{"compound": "Co6SbSc12", "space_group": "Im-3, no. 204", "method": "r2SCAN", "density [g/cm³]": 4.65, "energy above competing phases [meV/atom]": 42, "cohesive energy [eV/atom]": 4.46, "states at Fermi level [per eV per atom]": 0.50}
{"compound": "CuTe", "space_group": "P-3m1, no. 164", "method": "r2SCAN+D4", "density [g/cm³]": 6.73, "states at Fermi level [per eV per atom]": 0.53, "measured": "CuTe (orthorhombic, Pmmn): density 7.09 g/cm³ (298 K)"}
{"compound": "BiNaS2", "space_group": "C2/c, no. 15", "method": "r2SCAN+rVV10", "density [g/cm³]": 5.25, "energy above competing phases [meV/atom]": 20, "cohesive energy [eV/atom]": 3.33}
{"compound": "O8Ti3Zn2", "space_group": "Pc, no. 7", "method": "r2SCAN", "density [g/cm³]": 5.01, "cohesive energy [eV/atom]": 5.82, "measured": "ZnTi1.5O4 (alloy, spinel, Fd-3m): density 4.52 g/cm³ (X-ray density)"}
{"compound": "CsGe12La5Ni12", "space_group": "P2/c, no. 13", "method": "r2SCAN", "density [g/cm³]": 7.18, "energy above competing phases [meV/atom]": 24, "cohesive energy [eV/atom]": 4.70, "states at Fermi level [per eV per atom]": 0.64}
{"compound": "AcGe2", "space_group": "I41/amd, no. 141", "method": "r2SCAN", "density [g/cm³]": 7.86, "energy above competing phases [meV/atom]": -16, "cohesive energy [eV/atom]": 4.47, "states at Fermi level [per eV per atom]": 0.39}
{"compound": "KSbF5", "space_group": "P1", "method": "r2SCAN+rVV10", "density [g/cm³]": 3.75, "cohesive energy [eV/atom]": 3.91}
{"compound": "CrIr4Os2", "space_group": "P63/mmc, no. 194", "method": "r2SCAN", "density [g/cm³]": 20.40, "energy above competing phases [meV/atom]": 122, "cohesive energy [eV/atom]": 6.92, "states at Fermi level [per eV per atom]": 0.70}